Computed values

CaIn2SiGe (C2/m) / optB86b-vdW / mean density of states in a window of roughly ±0.2 eV centred on EF 0.148 states/eV per atom
HfIrCu2 (No. 123), keeping the HfIrRh2 lattice / rSCAN / mean density of states in a window of roughly ±0.2 eV centred on EF 0.693 states/eV per atom / average Fermi velocity 3.665 10⁵ m/s
D022 TaPt3 (I4/mmm) / TM / mean density of states in a window of roughly ±0.2 eV centred on EF 0.378 states/eV per atom / average Fermi velocity 5.410 10⁵ m/s
ZrV3C4 (No. 221) / optB88-vdW / mean density of states in a window of roughly ±0.2 eV centred on EF 0.594 states/eV per atom
TaZr2 (No. 139) / vdW-DF2 / mean density of states in a window of roughly ±0.2 eV centred on EF 1.714 states/eV per atom
WTaTiC3 (No. 174) / BEEF-vdW / mean density of states in a window of roughly ±0.2 eV centred on EF 0.961 states/eV per atom
TiTaN2 (No. 164), keeping the HfTaN2 lattice / DFT (r2SCAN) / mean density of states in a window of roughly ±0.2 eV centred on EF 0.598 states/eV per atom / average Fermi velocity 3.254 10⁵ m/s
PbSi4C3Ge2 (No. 8) / DFT (r2SCAN) / mean density of states in a window of roughly ±0.2 eV centred on EF 0.088 states/eV per atom
Ti5Cr (No. 65) / DFT-PBEsol / mean density of states in a window of roughly ±0.2 eV centred on EF 1.291 states/eV per atom / G_VRH 47.77 GPa / E_VRH 127.5 GPa / ν_VRH 0.335 / vL (polycrystal) 6.111 km s⁻¹ / polycrystalline shear wave velocity 3.044 km s⁻¹
Ta2PtPd (No. 38) / BEEF-vdW / mean density of states in a window of roughly ±0.2 eV centred on EF 1.090 states/eV per atom / average Fermi velocity 3.268 10⁵ m/s
RhPd3 (I4/mmm) / HSE12s / mean density of states in a window of roughly ±0.2 eV centred on EF 0.649 states/eV per atom / spin polarization around the Fermi energy -77.12 % / maximum local spin moment 1.670 Bohr magnetons
BaIr2Cu (No. 160), (0001) plane strained biaxially by -3.6%, remaining dimensions unchanged / HSE12s+SOC / mean density of states in a window of roughly ±0.2 eV centred on EF 0.703 states/eV per atom / average Fermi velocity 3.428 10⁵ m/s / energy relative to the unstrained structure 68.48 meV/atom / mean biaxial stress (tension positive) -14.74 GPa
MgY3C (No. 221), +3% uniaxial deformation along [110], cell otherwise fixed / DFT (r2SCAN) / mean density of states in a window of roughly ±0.2 eV centred on EF 1.206 states/eV per atom / energy relative to the unstrained structure 8.235 meV/atom / σ_uniaxial (tensile > 0) 3.525 GPa
NbO (Pm-3m), at 7.5 GPa / r²SCAN+D3(BJ) / mean density of states in a window of roughly ±0.2 eV centred on EF 0.328 states/eV per atom
TiHf2CN2 (No. 107), keeping the TiNb2CN2 lattice / hybrid DFT (HSE06) / mean density of states in a window of roughly ±0.2 eV centred on EF 0.233 states/eV per atom
Pb5C4Ge (I-4m2) / TPSS / mean density of states in a window of roughly ±0.2 eV centred on EF 0.136 states/eV per atom
Mo3S5Te (No. 156) / revTPSS / mean density of states in a window of roughly ±0.2 eV centred on EF 0.357 states/eV per atom
CoB (No. 63) / r²SCAN+rVV10+SOC / mean density of states in a window of roughly ±0.2 eV centred on EF 0.323 states/eV per atom / average Fermi velocity 3.306 10⁵ m/s
Zr2TiVN4 (No. 139), keeping the Zr2TiNbN4 lattice / DFT (r2SCAN) (remark: doubtful) / mean density of states in a window of roughly ±0.2 eV centred on EF 0.256 states/eV per atom / spin polarization around the Fermi energy -21.48 % / maximum local spin moment 2.100 Bohr magnetons
orthorhombic CrB / DFT (LDA) / mean density of states in a window of roughly ±0.2 eV centred on EF 0.644 states/eV per atom / average Fermi velocity 3.518 10⁵ m/s
TiRh2Al (No. 225) / DFT (LDA) / mean density of states in a window of roughly ±0.2 eV centred on EF 0.825 states/eV per atom / average Fermi velocity 2.624 10⁵ m/s
SrCa2Al (No. 99) / DFT (r2SCAN) / mean density of states in a window of roughly ±0.2 eV centred on EF 0.748 states/eV per atom / average Fermi velocity 4.116 10⁵ m/s / orientationally averaged unscreened plasma frequency 3.643 eV / ωp (basal plane) 3.523 eV / ħω_p,c 3.870 eV / mean ρ0 × λ over crystal directions 18.75 10⁻¹⁶ Ω m²
CaRhP (P63/mmc) / DFT (r2SCAN) / mean density of states in a window of roughly ±0.2 eV centred on EF 0.630 states/eV per atom
Mg3Sr (No. 225) / rSCAN / mean density of states in a window of roughly ±0.2 eV centred on EF 0.604 states/eV per atom / average Fermi velocity 5.758 10⁵ m/s